Crystal  Case  Functional  Remark  Result
Al(CH3)2Cl adsorbed on the Al/Ir-terminated (110) surface of IrAl precovered with Al at 3.9 nm⁻²  1.02 nm² cell  rev-vdW-DF2  this method missed its lab check on clean surfaces; it may split as it lands  E_ads (negative if bound) -1.73 eV; adsorption energy difference from the bare surface (positive if weaker) 0.19 eV
Al(C2H5)Br2 on the Al-terminated (110) surface of D0₂₃ ZrAl3  -  r2SCAN+rVV10//rev-vdW-DF2  the same calculation in rev-vdW-DF2 missed its lab check  E_ads (negative if bound) -2.20 eV; formation energy ΔEf with respect to solid aluminum and gaseous HBr, CH4 and H2 -2.86 eV